Formula & System & Method & Remark & C_Q(⁶⁷Zn) [MHz] & η$_Q$ \\
\hline
melt-quenched amorphous InGaZnO$_4$ (quench rate 270 K/ps) & Zn atom (bonded to 3 O; to 4 O without the defect; 2.16 Å from the defect) at an O vacancy (charge 0; the missing O was bonded to 1 In, 1 Ga and 2 Zn; nearest metals Ga at 1.5 Å, In at 1.9 Å, Zn at 2.2 Å, Zn at 2.5 Å and In at 3.5 Å) & DFT-r2SCAN & such values missed their lab check; a learned potential made the glass & 43.8 & 0.70 \\